{"compound": "ZnBe2Te3", "space_group": "Cc", "method": "r²SCAN+rVV10", "formation energy from the elements [eV/atom]": -0.48}
{"compound": "Cu2ZnSiTe2S2", "space_group": "P1", "method": "HSE06+D3", "formation energy from the elements [eV/atom]": -0.43}
{"compound": "MgRuSb", "space_group": "P4/nmm", "method": "r²SCAN+rVV10", "formation energy from the elements [eV/atom]": -0.35}
{"compound": "HfTi4N4", "space_group": "C2/m", "method": "r²SCAN", "formation energy from the elements [eV/atom]": -1.76}
{"compound": "Nd2InTe", "space_group": "R-3m", "method": "r²SCAN+rVV10", "formation energy from the elements [eV/atom]": -1.12}
{"compound": "BaZnP2O7", "space_group": "P-1", "method": "r²SCAN", "formation energy from the elements [eV/atom]": -2.63}
{"compound": "Mg2Fe2Ge2N", "space_group": "C2/m", "system": "spin-unpolarized", "method": "r²SCAN", "formation energy from the elements [eV/atom]": -0.07}
{"compound": "Zr2Rh5Ga", "space_group": "Pbam", "method": "r²SCAN", "formation energy from the elements [eV/atom]": -0.90}